First-principles data

| compound | symmetry | functional | result |
|---|---|---|---|
| Mn4NiBi4 | P63/mmc, No. 194 | r²SCAN | largest local moment 4.16 μ_B; magnetisation μ0M 0.94 T; abs((N_↑ − N_↓)/(N_↑ + N_↓)) at EF 13 %; min(E_non-FM) − EFM 75 meV per magnetic atom |
| LuCd2NbO6 | P21/c, No. 14 | HSE | magnetic moment per atom 0.00 μB/atom |